Computed values

- mono-I-terminated Si(100)-(2×1) (one I bonded to each dimer atom), etch step (*Si)2(*SiI)SiI + I2(g) → (*Si)2SiI2 + *SiI2 (I2 breaking the Si-Si dimer bond), 1.18 nm² supercell: r2SCAN+rVV10 (remark: this method missed its lab check on barriers; a ligand bridges two atoms, which the equation doesn't show; a lower path may exist; includes the strain of a crowded layer; other bonds change too) reverse reaction barrier 0.61 eV
- an N dangling bond (backed by three Ga) near the interface of Si3N4 on the polar faces of GaN, 0.8 Å into the GaN from interface 2, the N face, (000-1), of GaN against Si3N4, total charge 0, reaction: N-H + H′2 → N-H′ + HH′: HISS (remark: one path at one site in one model; an end point may not be fully relaxed; more than one step, with one saddle converged; not checked against measurements) E$_a$,rev 1.06 eV
- oxygen vacancy (V_O) close to the interface between amorphous Al$_2$O$_3$ and amorphous InGa$_3$Zn$_2$O$_8$, 5.1 Å into the amorphous Al2O3 from interface 2, total charge +1, reaction: H in the O vacancy → the vacancy + H on a nearby anion: r²SCAN (remark: one path at one site in one model; the products have a lower arrangement; not checked against measurements) E$_a$,rev 0.13 eV, reaction energy 1.82 eV
- N3≡Ga• dangling bond near the Si$_3$N$_4$/Al$_{0.25}$Ga$_{0.75}$N polar-face interfaces, 0.6 Å into the Al0.25Ga0.75N from interface 1, the metal face, (0001), of Al0.25Ga0.75N against Si3N4, total charge 0, reaction: Ga-H + HF → Ga-F + H2: RPBE (remark: one path at one site in one model; the bonds that change differ from those named; a doubtful saddle; no saddle lies above both ends; not checked against measurements) E$_a$,rev 2.48 eV
- trivalent Si center back-bonded to two Si atoms and one O atom near the Si(001)/HfO$_2$ interface, 0.6 Å into the Si from interface 2, the lower (001) face of Si against HfO2, total charge 0, reaction: Si• + NH3 → Si-NH2 + H: RPBE (remark: one path at one site in one model; the bonds that change differ from those named; the released atom ends up bonded, not free; not checked against measurements) E$_a$,rev 0.35 eV
- low-cristobalite SiO$_2$(101) with 4.9 single silanol groups per square nanometre, reaction O-Hf(NEtMe)3* + H2Se → O-Hf(NEtMe)2(SeH)* + HNEtMe (co-reactant's ligand exchange; following O-H* + Hf(NEtMe)4 → O-Hf(NEtMe)3* + HNEtMe; the grafted Hf is bonded to one O and one OH of the surface), 1.63 nm² supercell: HSE06-D3(BJ)//r2SCAN+rVV10 (remark: r2SCAN+rVV10 missed its lab check on barriers; a lower path may exist; other bonds change too) activation energy of the reverse reaction starting from the adsorbed products 0.76 eV
- H-terminated GaN(0001), reaction InCH3(g) + H* → InH(CH3)* (insertion in a surface bond) at a surface Ga atom, 75% H coverage of the top-layer atoms, lateral cell area 1.05 nm²: r2SCAN+rVV10 (remark: not checked against measurements; other bonds change too) E$_a$,rev 1.56 eV
- Si(001)-2×1 with H termination, reaction SiH3CH3(g) + H* → SiH2CH3* + H2(g) (exchange with a surface group; the two bonds swap partners) at a surface Ge atom next to Si, cell area 2.36 nm²: HSE06-D3(BJ)//r2SCAN+rVV10 (remark: not checked against measurements; a state may be no true minimum) E$_a$,rev (from adsorbed products) 2.17 eV
- silicon dangling bond with back bonds to two oxygen atoms and one silicon atom near the interface of SiO$_2$ with Si$_{0.75}$Ge$_{0.25}$(110) strained to match the silicon lattice, 1.4 Å into the amorphous SiO2 from interface 1, total charge 0, reaction: Si-H + H2O → Si-OH + H2: RPBE (remark: one path at one site in one model; the products have a lower arrangement; not checked against measurements) E$_a$,rev 1.44 eV, reaction energy 0.22 eV
- GaAs(110), with one OH on each top Ga and one H on each top As, etch step *Ga + *AsH2 + HCl(g) → *Ga-Cl + AsH3(g) (HCl turning AsH2 into AsH3; once the site has reacted with 1 HCl), 1.35 nm² cell: HSE06-D3(BJ)//r2SCAN+rVV10 (remark: not checked against measurements; a barrierless path may exist; a higher saddle may lie on the way; a lower path may exist; a surface atom is also pulled from its site; the saddle covers only a later part of the step; the saddle covers only part of the step; the surface is metastable, as it has a lower form) E$_a$,rev (from the adsorbed products) 0.09 eV
- Ga dangling bond back-bonded to three N atoms near the SiO$_2$/GaN(1$\bar{1}$00) interface, 0.7 Å into the GaN from interface 1, total charge 0, reaction: Ga• + H2 → Ga-H + H: r2SCAN+rVV10 (remark: one path at one site in one model; the end was held apart, and is no minimum; a doubtful saddle; no saddle lies above both ends; not checked against measurements) E$_a$,rev 0.00 eV
- threefold-coordinated Si atom (Si_3≡Si•) near the interface of HfO$_2$/SiO$_2$ on Si(001), 0.6 Å into the Si from interface 4, the lower (001) face of Si against SiO2, total charge 0, reaction: Si• + H2 → Si-H + H: LC-ωPBE (remark: one path at one site in one model; the released atom ends up bonded, not free; an end point may not be fully relaxed; more than one step, with one saddle converged; the path dips below its end; the same calculation in HSE06 missed its lab check) E$_a$,rev 0.63 eV
- oxygen vacancy (V_O) close to the interface between amorphous SiO$_2$ and amorphous InGaZnO$_4$, 1.2 Å into the amorphous InGaZnO4 from interface 2, total charge +2, reaction: H in the O vacancy + H on a nearby anion → the vacancy + H2: HISS (remark: one path at one site in one model; the bonds that change differ from those named; an end point may not be fully relaxed; may include a change elsewhere in the stack; more than one step, with one saddle converged; the path dips below its end; not checked against measurements) E$_a$,rev 0.76 eV
- a Si dangling bond (backed by three C) near the interface of SiO2 on 4H-SiC(1-100), 0.3 Å into the 4H-SiC from interface 2, total charge 0, reaction: Si• + H2 → Si-H + H: HSE (remark: one path at one site in one model; the end is hardly a minimum; this method missed its lab check) E$_a$,rev 0.01 eV, reaction energy 0.73 eV
- oxygen vacancy (V_O) close to the interface between amorphous HfO$_2$ and amorphous SiO$_2$, 1.2 Å into the amorphous HfO2 from interface 1, total charge +2, reaction: H in the O vacancy + H on a nearby anion → the vacancy + H2: r²SCAN (remark: one path at one site in one model; an end point may not be fully relaxed; may include a change elsewhere in the stack; not checked against measurements) E$_a$,rev 0.84 eV
- near-interface Si dangling bond backed by three O, SiO$_2$ on Si(110), 4.3 Å into the amorphous SiO2 from interface 2, total charge 0, reaction: Si• + H2 → Si-H + H: RPBE (remark: one path at one site in one model; the products have a lower arrangement; no saddle lies above both ends; the same calculation in HSE06 missed its lab check) E$_a$,rev 0.00 eV
- β-Si3N4(0001) with 6.0 NH2 and 6.0 NH per nm², etch step (*N)2(*NH)SiF + PF5(g) → (*N)2SiF2···*NH(PF4) (PF5 adding across the Si-N back bond (to *NH)), 1.50 nm² cell: HSE06-D3(BJ)//r2SCAN+rVV10 (remark: r2SCAN+rVV10 missed its lab check on barriers; a higher saddle may lie on the way; other bonds change too; the saddle covers only a later part of the step; the saddle covers only part of the step) E$_a$,rev 0.16 eV
- regular O site near the interface between amorphous InGa$_3$Zn$_2$O$_8$ and amorphous HfO$_2$ on top of it, 0.9 Å into the amorphous HfO2 from interface 2, total charge +1, reaction: O-H → H on another O, sought towards the channel's middle: r²SCAN (remark: one path at one site in one model; not checked against measurements) E$_a$,rev 0.67 eV
- Si dangling bond with two Ge back bonds and one O back bond near the interface between a HfO$_2$/SiO$_2$ stack and Si$_{0.75}$Ge$_{0.25}$(001) strained to the Si lattice constant, 0.4 Å into the Si0.75Ge0.25 from interface 4, the lower (001) face of Si0.75Ge0.25 against SiO2, total charge -1, reaction: Si-H + H in a bond of the channel → bare Si + H2: r²SCAN (remark: one path at one site in one model; the bonds that change differ from those named; an end point may not be fully relaxed; the products have a lower arrangement; the same calculation in HSE06 missed its lab check) E$_a$,rev 0.55 eV, reaction energy 0.88 eV
- a-InGaZnO$_4$ surface, OH coverage 6.9 nm⁻², etch step *Ga + *OH + HF(g) + HF(g) → *Ga-F + HF(g) + H2O(g) (HF turning OH into H2O, with a second HF as the proton's relay, with its F going to Ga), 1.16 nm² supercell: HSE06-D3(BJ)//r2SCAN+rVV10 (remark: not checked against measurements; a barrierless path may exist; a higher saddle may lie on the way; one patch of a glass that a learned potential made; the product is barely a minimum; the saddle covers only a later part of the step; the saddle covers only part of the step; the surface is metastable, as it has a lower form) E$_a$,rev (from the adsorbed products) 0.02 eV
- a-Al$_2$O$_3$ surface, OH coverage 7.2 nm⁻², etch step *Al + *OH + HCl(g) + H2O(g) → *Al-Cl + H2O(g) + H2O(g) (HCl turning OH into H2O, with H2O as the proton's relay), 1.11 nm² supercell: RPBE//r2SCAN+rVV10 (remark: not checked against measurements; a barrierless path may exist; a higher saddle may lie on the way; one patch of a glass that a learned potential made; other bonds change too; the saddle covers only a later part of the step; the saddle covers only part of the step; the saddle may be that of another motion; the surface is metastable, as it has a lower form) E$_a$,rev (from the adsorbed products) 0.11 eV
- oxygen vacancy (V_O) close to the interface between amorphous Al$_2$O$_3$ and amorphous In$_3$GaZn$_2$O$_8$, 2.2 Å into the amorphous Al2O3 from interface 1, total charge +1, reaction: H in the O vacancy → the vacancy + H on a nearby anion: HISS (remark: one path at one site in one model; an end point may not be fully relaxed; more than one step, with one saddle converged; the products have a lower arrangement; not checked against measurements) E$_a$,rev 2.76 eV
- Ru(0001) at a terrace loading of 4.0 Cl/nm², etch step *RuO + *Cl → RuOCl(g) (the Ru is an adatom, and takes Cl from the terrace), 1.01 nm² supercell: r2SCAN+rVV10 (remark: not checked against measurements; a higher saddle may lie on the way; the product is barely a minimum) E$_a$,rev (from the adsorbed products) 0.01 eV
- AlN(0001) with OH and H$_2$O coadsorbed on first-layer Al at fractional coverages of 0.75 and 0.25, respectively, etch step *Al + *OH + HF(g) + NH3(g) → *Al-F + H2O(g) + NH3(g) (HF turning OH into H2O, with NH3 as the proton's relay), cell area 1.00 nm²: HSE06-D3(BJ)//r2SCAN+rVV10 (remark: not checked against measurements; a barrierless path may exist; a higher saddle may lie on the way; other bonds change too; the polar slab has an unscreened field; the saddle covers only a later part of the step; the saddle covers only part of the step; the surface is metastable, as it has a lower form) reverse barrier height measured from the adsorbed product state 0.64 eV